At the HISS level, interstitial-type O defect near the boundary of a SiO2 layer on Si3N4 (2.4 Å deep in the amorphous Si3N4 measured from interface #1, number of Si bonds 2 for charge 0 e and 2 for charge -2 e) (remark: one site in one model; a metastable level in HSE06; the same calculation in HSE06 missed its lab check) shows a transition level above valence band of amorphous Si3N4 (0/-1) of 2.92 eV and a transition level above valence band of amorphous Si3N4 (-1/-2) of 2.00 eV.